Calculated properties

Within HSE06+BSE, monoclinic ScYC3N6 in #8 is found to have an exciton binding energy (lowest direct state) of 0.778 eV, an energy of the lowest optically active exciton of 2.678 eV, a reflectance at 589 nm of 16.94 % and an optical constant n at 589 nm of 2.399.